formula & space group & theory & bulk modulus [GPa] \\
\hline
Cr$_{2}$IrAl$_{2}$B$_{2}$ & No. 65 & r2SCAN & 246 \\
wurtzstannite Cu$_{2}$MnGeSe$_{4}$ & - & r2SCAN & 64 \\